When a neutral Ni vacancy in NiGeP3 [Cc] (30-atom cell) is calculated with HSE06 hybrid DFT, the DOS near E_F (about ±0.4 eV) is 0.220 states/eV per atom. We ran optB88-vdW on Pd4SiP [I41/amd] and found that its DOS near E_F (about ±0.4 eV) is 0.561 states/eV per atom. When a sheet of Hf3S3Se2Te [Cm] (1 layer) is calculated with r²SCAN-L, the ionization energy is 5.21 eV. We ran r²SCAN+SOC on Au6Cu7 [R-3m] and found that its DOS near E_F (about ±0.4 eV) is 0.309 states/eV per atom. When a neutral Y monovacancy in Y4PdGa12 [Im-3m] (vs. pure elements, 34 atoms/cell) is calculated with r²SCAN+D3(BJ)-ATM (remark: doubtful), the formation energy is 3.62 eV. We ran r2SCAN meta-GGA on the (001) surface of TiNi2Cu [Pmmn] (13.1 Å film) and found that its average nearest-neighbor distance ⟨d_NN⟩ is 2.461 Å, its film thickness measured between the outermost atomic centers is 11.36 Å and its shortest nearest-neighbor distance is 2.436 Å. We ran EAM (force field) on TaWMo2 [Imm2] and found that its lowest zone-centre optic mode frequency (negative when imaginary) is 124.9 cm-1. We ran DFT (PBEsol) on HfCrP(10-10) [P-62m] (thickness t = 5.7 Å) and found that its net magnetization is 0.47 μB/atom. We ran rVV10 on Sn-site Sb in PbSnS2 [R-3m] (1-in-7 replacement) (remark: doubtful: it includes the strain energy of another functional's geometry) and found that its substitution energy is 1.20 eV. We ran DFT (PBEsol) on Ni4SnSiO8 [F-43m] and found that its effective mass of electrons is 0.64 m_e. We ran DFT (PBEsol) on neutral interstitial O in Hf2GaBi3 [P-4m2] (24-atom supercell) and found that its DOS near E_F (about ±0.4 eV) is 0.445 states/eV per atom. When bulk TaB2 (P6/mmm) is measured, the band gap is 0 eV (metallic, no gap). We ran HSE06 hybrid DFT on TaB2(100) [I41/amd] (thickness t = 4.8 Å) and found that its calculated E_gap is 0.00 eV. When P-site Sb in Ag5PO4Se [P4/nmm] (1-in-4 replacement) is calculated with HSE06 hybrid DFT (remark: doubtful: it includes the strain energy of another functional's geometry), the substitution energy is 5.47 eV. When La2Si2O7 [P1] is calculated with DD-r²SCANH, the calculated largest gap near E_F is 7.650 eV and the calculated occupied-unoccupied gap is 7.650 eV. We ran HSE06 hybrid DFT on AuGaS2(010) [Cc] (thickness t = 4.2 Å) and found that its E_surf is -0.03 J m-2. When CuNiSbS3(010) [P212121] (thickness t = 11.1 Å) is calculated with DFT (PBEsol), the ionization energy is 5.18 eV.